Within LDA+U, the (001) TiO₂-II surface (7.3 Å thick film) is found to have an E_vac − E_CBM of 4.3 eV. As measured, TiO2 (phase not stated) has an electron affinity of 3.9 eV. A sheet of 2H-WTe2 (space group P63/mmc) (2 layers) was studied in DFT-LDA, where its E_vac − E_CBM equals 3.9 eV. the (110) InSb-I surface (9.1 Å thick film) was studied in r2SCAN meta-GGA, where its E_vac − E_CBM equals 3.8 eV. Experiment gives it an electron affinity of 4.59 eV (single crystal, (110) face, photoelectric threshold minus gap). Within DFT-LDA, a (100) slab of orthorhombic tin germanide (SnGe) (space group Pmma) (slab thickness 8.6 Å, H-passivated) is found to have an E_vac − E_CBM of 4.0 eV. the (001) monoclinic TiGe₂O₆ surface (space group C2) (17.3 Å thick film) was studied in RPBE, where its E_vac − E_CBM equals 4.5 eV. The (11-20) surface of NaAuSe (space group P63/mmc) (6.6 Å film) was studied in revPBE+D3, where its E_vac − E_CBM equals 3.3 eV. The (010) surface of LaYO3 (space group P21/m) (3.8 Å film) was studied in PBE0@PBE, where its E_vac − E_CBM equals 0.9 eV. A sheet of monoclinic zirconium tin sulfide (ZrSnS₄) (space group P2/m) (1 ML) was studied in rev-vdW-DF2, where its E_vac − E_CBM equals 6.6 eV. The (11-20) surface of Al2PAs (space group R3m) (5.9 Å film) was studied in DFT-LDA, where its E_vac − E_CBM equals 5.4 eV. Within GGA-PBE, the (100) surface of In4S5Se (space group C2) (14.6 Å film) is found to have an E_vac − E_CBM of 5.4 eV. Within r2SCAN meta-GGA, the (11-20) surface of Cd4As2S (space group P3m1) (11.1 Å film) is found to have an E_vac − E_CBM of 4.3 eV. Within PBE+D3(BJ), a sheet of tolbachite (CuCl₂) (3L) is found to have an E_vac − E_CBM of 6.5 eV. Within GGA-PBE, a (0001) slab of rhombohedral gallium aluminum oxide (GaAlO₃) (space group R-3) (17.9 Å thick film) is found to have an E_vac − E_CBM of 3.0 eV. Within MS2, the (110) zinc-blende GaAs surface (space group F-43m) (16.3 Å thick film) is found to have an E_vac − E_CBM of 4.1 eV. In the lab, the (110) surface of GaAs (F-43m) shows an electron affinity of 4.07 eV (single crystal, (110) face, photoelectric threshold minus gap). A sheet of Ti2Cl3Br3 (space group Cm) (2 layers) was studied in PBE+D3(BJ) (remark: doubtful), where its E_vac − E_CBM equals 5.1 eV. the (001) α-cristobalite-like CO₂ surface (space group P4₁2₁2) (4.2 Å thick film) was studied in PBE+D4, where its E_vac − E_CBM equals 3.8 eV. Within rSCAN, the (110) tetragonal Na₂BrF surface (space group P4/mmm) (8.4 Å thick film) is found to have an E_vac − E_CBM of 1.8 eV. the (11-20) trigonal InGaNAs surface (space group P3m1) (3.6 Å thick film) was studied in RPBE, where its E_vac − E_CBM equals 3.6 eV. Within r²SCAN+D3(BJ), a sheet of rhombohedral indium gallium sulfide (InGaS₂) (space group R3m) (1 ML) (remark: doubtful) is found to have an E_vac − E_CBM of 4.1 eV. Within PBE+D3(BJ), a (11-20) slab of rhombohedral gallium aluminum arsenide (Ga₃Al₂As₅) (space group R3m) (6.1 Å thick film) is found to have an E_vac − E_CBM of 4.7 eV. Within GGA-PBE, the (11-20) trigonal SiSn surface (space group P3m1) (slab thickness 4.3 Å, H-passivated) is found to have an E_vac − E_CBM of 3.2 eV. Within SCAN, a (100) slab of tetragonal indium aluminum arsenide (InAl₂As₃) (space group I-4m2) (6.2 Å thick film) is found to have an E_vac − E_CBM of 4.9 eV. The (111) surface of vacancy-ordered double perovskite Cs2TeCl6 (space group Fm-3m) (18.1 Å film) was studied in HSE06 hybrid DFT, where its E_vac − E_CBM equals 3.1 eV. Within GGA-PBE, a sheet of cadmium cobalt bromide (CdCoBr₄) is found to have an E_vac − E_CBM of 5.8 eV. Within DFT-LDA, a (10-10) slab of rhombohedral lead cadmium telluride (PbCdTe₂) (space group R-3m) (7.8 Å thick film) is found to have an E_vac − E_CBM of 4.4 eV. A (001) slab of monoclinic hafnium titanium oxide (HfTiO₄) (space group C2/m) (12.9 Å thick film) was studied in r2SCAN meta-GGA, where its E_vac − E_CBM equals 3.4 eV. the (100) tetragonal Pb₂SSe surface (space group P4/nmm) (6.4 Å thick film) was studied in TPSS, where its E_vac − E_CBM equals 3.7 eV. The (100) surface of KAuS (space group Cmcm) (12.5 Å film) was studied in r²SCAN+D4, where its E_vac − E_CBM equals 2.2 eV. Within DFT-LDA, the (001) surface of Ga2Al2GeO8 (space group C2/m) (7.6 Å film) is found to have an E_vac − E_CBM of 5.8 eV. A sheet of MoO3-II (space group P21/m) (1 layer) was studied in HSEsol, where its E_vac − E_CBM equals 6.5 eV. In the lab, MoO3 (Pnma) shows an electron affinity of 6.4 eV. A (110) slab of orthorhombic cesium strontium chloride (CsSrCl₃) (space group Cmcm) (16.5 Å thick film) was studied in PBE+D3, where its E_vac − E_CBM equals 1.4 eV. Within WC, the (11-20) rhombohedral LiYNCl surface (space group R3m) (7.0 Å thick film) is found to have an E_vac − E_CBM of 1.7 eV.